First-principles data

La2MgIr4As3 [P-4m2] by DFT-r2SCAN → bulk modulus 149 GPa
Na3OsH7 [P4_2/mnm] by DFT-r2SCAN → bulk modulus 32 GPa
Ge7Si9 [P1] by DFT-r2SCAN → bulk modulus 86 GPa
La3PdAg3 [Imm2] by DFT-r2SCAN → bulk modulus 53 GPa
CaLaON [P4/mmm] by DFT-r2SCAN → bulk modulus 121 GPa
CaAu2Ge2 [I4/mmm] by DFT-r2SCAN → bulk modulus 85 GPa
EuCdPb [P6_3mc] by DFT-r2SCAN → bulk modulus 41 GPa
Mg2Rh2Ga3 [C2/m] by DFT-r2SCAN → bulk modulus 95 GPa
Ba3AgZn3 [C2/m] by DFT-r2SCAN → bulk modulus 23 GPa
MnPd3Ga [C2/c] by DFT-r2SCAN → bulk modulus 155 GPa
Sc3Ir4Zn [R-3m] by DFT-r2SCAN → bulk modulus 187 GPa
ordered Cd0.5Zn0.5O [Cmc2_1] by DFT-r2SCAN → bulk modulus 135 GPa